Calculated properties

formula & symmetry & system & theory & remark & result \\
\hline
GaCuY2 & - & (110)-cut slab, thickness ≈ 7 Å & GGA-PBEsol & - & DOS near E_F (about ±0.2 eV) 0.737 states/eV per atom \\
Nb(111) slab & Fd-3m & 6.6-Å-thick slab & WC & - & DOS near E_F (about ±0.2 eV) 1.013 states/eV per atom \\
ZnAuFe(101) slab & P4/nmm & 11.3-Å-thick slab & GGA-PBEsol & - & DOS near E_F (about ±0.2 eV) 0.522 states/eV per atom; largest local spin magnetic moment μ_spin 2.794 Bohr magnetons \\
Ta2S3 & - & (110)-cut slab, thickness ≈ 11 Å & r²SCAN & - & DOS near E_F (about ±0.2 eV) 0.351 states/eV per atom \\
GaPt2Si(001) slab & P2_1/m & 12.5-Å-thick slab & GGA-PBEsol & - & DOS near E_F (about ±0.2 eV) 0.321 states/eV per atom \\
Ru3Cr(10-10) slab & P6_3/mmc & 11.5-Å-thick slab & r2SCAN+rVV10 & - & DOS near E_F (about ±0.2 eV) 1.047 states/eV per atom \\
Co2BaB2(101) slab & I4/mmm & 13.7-Å-thick slab & HSE & - & DOS near E_F (about ±0.2 eV) 0.291 states/eV per atom \\
TaVC2 & - & (100)-cut slab, approx. thickness 13 Å, W instead of the outermost V & r²SCAN & - & DOS near E_F (about ±0.2 eV) 0.441 states/eV per atom \\
Ca2Ag & I4/mmm & (100) surface, 9.2 Å film & HISS & doubtful & DOS near E_F (about ±0.2 eV) 0.706 states/eV per atom \\
Co2CrGe(110) slab & Fm-3m & 8.0-Å-thick slab & r²SCAN & - & DOS near E_F (about ±0.2 eV) 0.749 states/eV per atom; electron spin polarization in an energy window around E_F 57.32 %; largest local spin magnetic moment μ_spin 3.047 Bohr magnetons \\
AlB2-type CrB2(10-11) slab & - & 3.9-Å-thick slab & r²SCAN & - & DOS near E_F (about ±0.2 eV) 0.341 states/eV per atom; electron spin polarization in an energy window around E_F 19.35 %; largest local spin magnetic moment μ_spin 1.161 Bohr magnetons \\
AuTi4AsN2 & P-6m2 & - & HSE & - & DOS near E_F (about ±0.2 eV) 0.326 states/eV per atom \\
Sn3Au3In(0001) slab & R-3 & 11.9-Å-thick slab & SCAN+rVV10 & - & DOS near E_F (about ±0.2 eV) 0.424 states/eV per atom \\
ZnAg4Mg5(101) slab & P4/mmm & 9.8-Å-thick slab & MGGAC & - & DOS near E_F (about ±0.2 eV) 0.381 states/eV per atom \\
TiMn2Se4(010) slab & Cm & 8.7-Å-thick slab & GGA-PBEsol & - & DOS near E_F (about ±0.2 eV) 0.514 states/eV per atom; electron spin polarization in an energy window around E_F -13.57 %; largest local spin magnetic moment μ_spin 3.724 Bohr magnetons \\
Co8Mn(001) slab & I4/mmm & 5.2-Å-thick slab & r²SCAN & - & DOS near E_F (about ±0.2 eV) 0.680 states/eV per atom; electron spin polarization in an energy window around E_F -55.81 %; largest local spin magnetic moment μ_spin 3.996 Bohr magnetons \\
InLa3Mg2(110) slab & P4/mmm & 5.5-Å-thick slab & r²SCAN & - & DOS near E_F (about ±0.2 eV) 1.155 states/eV per atom \\
Sn13Fe2(100) slab & P-1 & 13.6-Å-thick slab & DFT-LDA & - & DOS near E_F (about ±0.2 eV) 0.492 states/eV per atom \\
GaFe5V4(101) slab & P4/mmm & 8.4-Å-thick slab & GGA-PBEsol & doubtful & DOS near E_F (about ±0.2 eV) 0.932 states/eV per atom; electron spin polarization in an energy window around E_F 8.76 %; largest local spin magnetic moment μ_spin 1.910 Bohr magnetons \\
NiBa2O4(001) slab & I4/mmm & 12.9-Å-thick slab & r²SCAN & - & DOS near E_F (about ±0.2 eV) 0.917 states/eV per atom \\
AlY3(111) slab & Pm-3m & 5.4-Å-thick slab & DFT-LDA & doubtful & DOS near E_F (about ±0.2 eV) 1.833 states/eV per atom \\
Mo2Se3Te & Pm & 2D sheet, 3 ML & r2SCAN+D3(BJ) & - & DOS near E_F (about ±0.2 eV) 0.159 states/eV per atom \\
TiZr2N(010) slab & Immm & 6.1-Å-thick slab & r2SCAN+SOC & - & DOS near E_F (about ±0.2 eV) 0.732 states/eV per atom \\
AlZr2Si2 & - & (100)-cut slab, thickness t ≈ 8 Å (ordered-cell indices), Ga substitution at the outermost Al sites & N12-SX & - & DOS near E_F (about ±0.2 eV) 0.338 states/eV per atom \\